Within PBEsol + Landauer transport, Co-for-Ni substitution at the (111) twin boundary of MnP-structure NiSi (GB solute coverage = 0.88 atoms nm⁻²) (remark: the same calculation in r2SCAN missed its lab check on pure metals' clean boundaries; the solute hardly binds there; the solute's site lies off the boundary plane; may not be converged) is found to have a RA_doped − RA_clean of 0.040 fΩ m², a RA of 1.51 fΩ m², a mean probability of electron backscattering at the interface of 48.4 % and a ballistic Landauer conductance per unit area of 0.3208 ×10¹⁵ S/m².
An O atom (bonded to 1 Ga and 3 Zn; 3.28 Å from the defect) at an O vacancy (charge +2; the missing O was bonded to 1 Ga and 2 Zn; nearest metals Zn at 1.8 Å, Ga at 1.9 Å, Zn at 2.2 Å, Ga at 3.1 Å and Zn at 3.4 Å) in amorphous Ga-Zn-O with Ga:Zn = 1:2 was studied in HSE06 on r²SCAN geometries (remark: such values missed their lab check; a learned potential made the glass; includes a lasting rearrangement of the glass), where its ¹⁷O C_Q equals 1.50 MHz.
Within HSE06 on r²SCAN geometries, a Ga atom (neighbours O at 1.85, 1.88 and 1.90 Å; nearest metal Ga at 3.07 Å; 5.88 Å from the defect) with the most spin in its sphere at an O vacancy (charge +1; the missing O was bonded to 4 Ga; nearest metals Ga at 1.8 Å, Ga at 2.0 Å, Ga at 2.2 Å, Ga at 2.4 Å and Ga at 3.0 Å) in amorphous Ga-Zn-O with Ga:Zn = 5:1 (remark: a learned potential made the glass; this form is never the stable one in HSE06) is found to have a s contribution to the local spin moment in the PAW sphere of 0.168 electrons, a p-orbital spin population in the atom's PAW sphere of 0.119 electrons and a spin-up minus spin-down d occupation in the atom's PAW sphere of 0.003 electrons.
In on Ge's site next to N on Ge's site in diamond-cubic Ge in Fd-3m (at the measured lattice, charge -1, spin 1/2, about C3v symmetry, nucleus: N with 3 Ge at 2.05 to 2.06 Å and 1 In at 2.32 Å, part of the defect, 2.05 Å from the atom with the most spin) was studied in HSE06 hybrid DFT (remark: the cell is far too small for this state; sensitive to the k-mesh), where its isotropic part of the nitrogen-14 hyperfine tensor equals 151 MHz, its ¹⁴N anisotropic hyperfine constant b (A∥ = a + 2b) equals 0.85 MHz, its ¹⁴N quadrupole coupling constant e²qQ/h equals -1.89 MHz, its η equals 0.00, its net spin within the atom's Voronoi cell equals 0.059 electrons and its atomic s spin population ρ_s (PAW sphere) equals 0.045 electrons.
An O atom (bonded to 2 In and 2 Ga at 1.90 to 2.28 Å) in amorphous In-Ga-O with In:Ga = 1:2 (pristine, quenched model 6) was studied in LAK on r²SCAN geometries (remark: such values missed their lab check; a learned potential made the glass; the sign means little, as η is near 1), where its ¹⁷O C_Q equals -1.72 MHz.
gaseous P(CF3)2 (name: bis(trifluoromethyl)phosphorus) was studied in binary-encounter-Bethe (BEB) theory on G0W0 levels//ωB97X-D3(BJ) (remark: not checked against measurements), where its total cross section for ionization by electron impact at 12 eV equals 0.0685 Å², its total cross section for ionization by electron impact at 15 eV equals 0.524 Å², its total cross section for ionization by electron impact at 20 eV equals 2.08 Å², its total cross section for ionization by electron impact at 30 eV equals 5.92 Å², its total cross section for ionization by electron impact at 50 eV equals 10.2 Å² and its total cross section for ionization by electron impact at 70 eV equals 12.0 Å².
Within PBEsol on HSE06 geometries, La on Zr's site next to Nb on Zr's site in monoclinic ZrO2 in P21/c (charge -1, spin 1/2, about C1 symmetry, nucleus: O with 1 Nb at 1.98 Å, 1 Zr at 2.01 Å and 1 La at 2.27 Å, 1.98 Å from the atom with the most spin) is found to have an isotropic ¹⁷O hyperfine constant A_iso of 1.59 MHz, a ¹⁷O dipolar hyperfine coupling T (A∥ = a_iso + 2T) of -1.50 MHz, an oxygen-17 quadrupole coupling constant (QCC) of 2.04 MHz and a net spin within the atom's Voronoi cell of 0.012 electrons.
A rhenium interstitial defect in Mo1 P1 in P-6m2 was studied in PBEsol on r²SCAN geometries (remark: not checked against measurements), where its solution energy of Re relative to bulk Re equals 7.64 eV.
Within HSE06 hybrid DFT, a sulfur atom occupying a nitrogen lattice site next to an iron atom occupying a gallium lattice site in Ga1 N1 (most favourable atomic arrangement for each defect charge) (remark: not checked against measurements) is found to have a lowest principal value of the elastic dipole tensor for q = +1, E_F = E_VBM (positive = expansive) of 13.3 eV, a median eigenvalue of P_ij for q = +1 and E_F = E_v (positive = lattice expansion) of 18.1 eV and a maximum eigenvalue of the elastic dipole tensor P_ij for q = +1 and E_F = E_VBM (positive = expansive) of 18.1 eV.
an adlayer of SiF on Rh(100) (1.16 nm² cell) was studied in RPBE//rev-vdW-DF2, where its mean formation energy per adsorbate at 0.9 per nm², referenced to HF(g), SiH4(g) and H2(g) equals -3.28 eV, its mean formation energy per adsorbate at 5.2 per nm², referenced to HF(g), SiH4(g) and H2(g) equals -3.32 eV, its mean formation energy per adsorbate at 7.7 per nm², referenced to HF(g), SiH4(g) and H2(g) equals -3.24 eV, its mean formation energy per adsorbate at 10.3 per nm², referenced to HF(g), SiH4(g) and H2(g) equals -2.98 eV, its mean formation energy per adsorbate at 11.2 per nm², referenced to HF(g), SiH4(g) and H2(g) equals -2.83 eV and its mean formation energy per adsorbate at 12.0 per nm², referenced to HF(g), SiH4(g) and H2(g) equals -2.67 eV.
Within rev-vdW-DF2, conversion of the ring species cyclo[CH2CH2CH2CH2CH2CH2CH2CH2]* to cyclo[CH2CH2CH2CH2CH2CH2CH2CH]* with release of H* onto Pt(111) (remark: this method missed its lab check) is found to have a forward barrier E_a,fwd, referenced to the adsorbed reactant of 0.69 eV and a transition-state energy referenced to the vapour-phase reactant of -0.15 eV.
Within r²SCAN on r²SCAN+rVV10 geometries, MoTe2 (2H polytype, P63/mmc) containing 2.6×10²⁰ Nb atoms per cm³ on 2% of its Mo lattice sites (bulk layered compound, periodic impurities in the neutral charge state, lattice vectors from r2SCAN+rVV10 before doping, SOC off) (remark: not checked against measurements) is found to have a hole–dopant scattering potential (rms matrix element × cell volume) for states 1.08 Å⁻¹ apart and 0.10 eV from the band edge of 23 eV Å³.
As_Ga near the Al2O3/In0.5Ga0.5As(110) interface (depth 9.1 Å in In0.5Ga0.5As from interface 2, the lower (110) In0.5Ga0.5As face in contact with Al2O3, bonded to 4 As) was studied in HISS (remark: one site in one model; the same calculation in HSE06 missed its lab check), where its U_eff = E(q+1) + E(q−1) − 2E(q) at q = +1 equals 0.38 eV.
Within B2GP-PLYP-D3(BJ)//ωB97X-D3(BJ), the gas-phase dissociative electron attachment e⁻ + ScPhCl2 → ScCl2⁻ + Ph (remark: not checked against measurements) is found to have a 0 K thermochemical threshold energy of 2.07 eV.
Within r2SCAN meta-GGA, Sb at the Σ5 (001) twist grain boundary in fcc Cu (substituting on the most compressed Cu site, one solute atom per 0.64 nm²) (remark: this method missed its lab check) is found to have a segregation energy relative to a substitutional site in bulk Cu (negative = favorable segregation) of -0.71 eV.
Cleavage through a sheet of In on Ru sites in the (0001) plane of Ru in P63/mmc (3.95 In atoms/nm² (1 per 4 primitive surface cells), charge-neutral supercell, cleaved between atomic layers 2.13 Å apart) was studied in PBEsol on rescaled r²SCAN geometries (remark: not checked against measurements; may be of another magnetic state), where its change in the work of rigid separation from the pure host value, per indium atom equals -1.84 eV, its ideal cleavage strength (rigid separation, estimated at the opening where the r2SCAN stress peaks) equals 35.0 GPa and its estimated change in peak cohesive stress (σ_max − σ_max,pure)/σ_max,pure at the r2SCAN peak-traction opening equals -16.8 %.
The reaction Si-O + H2 → Si-H + H-O of one molecule with one Si-O bond in amorphous SiO2 (low density) (attack on Si bonded to 4 O, cleaving one typical 1.61 Å bond to O that bridges 2 Si at 125°) was studied in transition-state theory on r²SCAN+rVV10 (remark: not checked against measurements; the glass is a bond-switching model; leaves out any barrier to the bond's final parting; no tunnelling or back reaction), where its log10 of the pre-exponential factor in s⁻¹ at 900 °C, including the zero-point contribution equals 11.0.
acetic acid adsorbed on Si(100)-(2×1), with one Br on each dimer atom (adsorbed without dissociation, 0.85/nm²) was studied in HSE06-D3//r²SCAN+rVV10 (remark: not checked against measurements), where its adsorption energy E_ads (negative = exothermic) equals -0.29 eV.
A cadmium atom occupying an aluminum lattice site in Al1 N1 (charge 0, spin 1/2, about C3v symmetry, nucleus: Al with 4 N at 1.87 to 1.90 Å, 1.9 Å from the atom with the most spin, mean of 3 alike) was studied in HSE06 hybrid DFT (remark: the isotropic part lacks core polarization), where its isotropic hyperfine parameter a for ²⁷Al equals -22.3 MHz and its ²⁷Al anisotropic hyperfine constant b (A∥ = a + 2b) equals 0.75 MHz.
An oxygen atom occupying an arsenic lattice site next to a beryllium atom occupying an aluminum lattice site in Al1 As1 (charge 0, atom: Be with 3 As at 2.21 Å, part of the defect) was studied in PBEsol ΔSCF on r²SCAN geometries (remark: such values missed their lab check, which had only other elements; one k-point can split like atoms by about 0.3 eV), where its ΔE_B(Be 1s) relative to Be_Al (q = -1) equals 0.74 eV.
An O atom (bonded to 4 In; to 4 In and 1 Ga without the defect; 3.95 Å from the defect) at interstitial H (charge -1; as a hydroxyl; nearest metals In at 2.4 Å, In at 2.5 Å, In at 2.5 Å, In at 2.6 Å and Ga at 3.0 Å) in amorphous In-Ga oxide (In:Ga = 2:1) was studied in HSE06 on r²SCAN geometries (remark: such values missed their lab check; a learned potential made the glass; metals trap two of the electrons, and in HSE06 such forms are almost never as stable as charge +1; includes a lasting rearrangement of the glass; the sign means little, as η is near 1), where its ¹⁷O C_Q equals -1.41 MHz.
Within RPBE at r²SCAN's lattice, interstitial O next to interstitial O in HfZrO4 in Pc (polar orthorhombic phase, Hf and Zr in alternate (001) planes, charge +2, at a 3-fold site of O, C1 symmetry, local vibrational mode: the highest of 3, mainly a stretch of O-O) (remark: its lab check passed, but had no case like this; the structure may be metastable in r2SCAN) is found to have a harmonic wavenumber for a supercell of 96 lattice sites with single-k-point sampling of 916 cm-1.
Ga(CH3)F2 + HF → GaF3 + CH4 (gas-phase protonolysis) was studied in PW6B95-D3(BJ)//ωB97X-D3(BJ) (remark: the same calculation in ωB97M-V missed its lab check on activation energies), where its enthalpy barrier at 298 K with respect to the free reactants on the singlet potential energy surface equals 49.5 kJ/mol.
the reaction SiClF2* → SiF2* + Cl* on Si-terminated ZrSi2(021) (axes c < a < b) was studied in harmonic transition-state theory on optB88-vdW//rev-vdW-DF2 (remark: the same calculation in rev-vdW-DF2 missed its lab check on barriers), where its log10(k_f/s⁻¹) at 200 °C equals 6.3, its log10(k_f/s⁻¹) at 300 °C equals 7.3, its log10(k_f/s⁻¹) at 400 °C equals 8.1 and its 300 °C reverse rate constant per site at unit coverages, log10(k/s⁻¹) equals 3.2.